Calculated properties

## (100)-oriented tetragonal Ta4Mo surface in I4/m, #87, 7.3 Å slab
r2SCAN+D3(BJ) results
surface energy σ: 3.54 J m⁻²

## (110)-oriented tetragonal TaW4Mo5 surface in P4/mmm, #123, 8.9 Å slab
PET-OMAD-S (machine-learned potential) results
surface energy σ: 3.19 J m⁻²